formula	symmetry	system	theory	remark	formation energy relative to the most stable Ru site in the extreme Al-rich limit, where a native defect has zero formation energy [eV]	formation energy relative to the most stable Ru site in the extreme Ti-rich limit, where a native defect has zero formation energy [eV]	formation energy relative to the most stable Ru site, at the midpoint of the chemical potential range [eV]
Al3Ti	I4/mmm	Ru on Ti's site, D022 structure	DFT (r2SCAN)	not checked against measurements	0.00	0.05	0.00